With r²SCAN, we obtain for Y3Mn3Ga2Si (P-62m) a largest atomic moment of 3.89 μB, a magnetisation of 0.23 T, a size of the spin polarisation at Fermi level of 48 % and a lead of parallel spins over the best other order of -136.1 meV per magnetic atom.

With r²SCAN, we obtain for Ge2OsS2 (P21/c, #14) a formation energy of -0.2 eV per atom.